Calculated properties

Crystal; Theory; Remark; Result
the gas-phase abstraction Ni(EtCp)2 + F → Ni(cyclo[C(CHCH3)CHCHCHCH])(EtCp) + HF; ωB97M-V//ωB97X-D3(BJ); this method missed its lab check on transition metals' reaction enthalpies; "ΔHr(T = 298 K) -212.6 kJ/mol; Gibbs free energy of reaction at 100 °C and 1 bar -215.4 kJ/mol; Gibbs free energy of reaction at 200 °C and 1 bar -216.4 kJ/mol; Gibbs free energy of reaction at 300 °C and 1 bar -217.5 kJ/mol; Gibbs free energy of reaction at 400 °C and 1 bar -218.5 kJ/mol"
MoBr4 + SiH2I2 → MoBr3I + SiH2BrI (gas-phase ligand exchange); r2SCAN-D4//ωB97X-D3(BJ); not checked against measurements; ΔHr(T = 298 K) -9.9 kJ/mol
the gas-phase ligand exchange RuCl4 + GeH4 → RuHCl3 + GeH3Cl; CCSD(T)//ωB97X-D3(BJ); "not checked against measurements; a ground state's spin is unsure"; ΔHr(T = 298 K) -54.9 kJ/mol
protonolysis reaction Al(C2H5)2(OH)(g) + H2O(g) → Al(C2H5)(OH)2(g) + C2H6(g); r2SCAN-D4//ωB97X-D3(BJ); -; ΔHr(T = 298 K) -154.0 kJ/mol
the gas-phase addition VOCl3 + BCl3 → V(BCl2O)Cl4; ωB97M-V//ωB97X-D3(BJ); not checked against measurements; "ΔHr(T = 298 K) 53.9 kJ/mol; Gibbs free energy of reaction at 100 °C and 1 bar 113.8 kJ/mol; Gibbs free energy of reaction at 200 °C and 1 bar 131.2 kJ/mol; Gibbs free energy of reaction at 300 °C and 1 bar 148.6 kJ/mol; Gibbs free energy of reaction at 400 °C and 1 bar 166.0 kJ/mol"
the gas-phase ligand exchange NiCl2 + In(CH3)3 → Ni(CH3)Cl + In(CH3)2Cl; PW6B95-D3(BJ)//ωB97X-D3(BJ); not checked against measurements; ΔHr(T = 298 K) -4.8 kJ/mol
BH(CH3)2 + SiH4 → BH2CH3 + SiH3CH3 (gas-phase ligand exchange); ωB97M-V//ωB97X-D3(BJ); not checked against measurements; "ΔHr(T = 298 K) 14.8 kJ/mol; Gibbs free energy of reaction at 100 °C and 1 bar 11.2 kJ/mol; Gibbs free energy of reaction at 200 °C and 1 bar 9.9 kJ/mol; Gibbs free energy of reaction at 300 °C and 1 bar 8.5 kJ/mol; Gibbs free energy of reaction at 400 °C and 1 bar 7.0 kJ/mol"
gas-phase protolysis MoHCp2(OH) + H2O → MoCp2(OH)2 + H2; PW6B95-D3(BJ)//ωB97X-D3(BJ); the same calculation in ωB97M-V missed its lab check on transition metals' reaction enthalpies; ΔHr(T = 298 K) 15.8 kJ/mol